Computed values

compound  system  functional  remark  mean harmonic wavenumber weighted by IR intensity [cm^-1]
α-cristobalite SiO2(101) surface with 4.9 single silanol groups per nm²  band of the antisymmetric C-H stretch of CH3 bonded to O (6 modes per cell) at the reacting site after the step O-H* + Si(nPr)(OMe)3 → O-Si(OMe)3* + C3H8, 1.6 nm² per periodic cell  rev-vdW-DF2  such values missed their lab check in r2SCAN+rVV10; the product may have lower forms  3022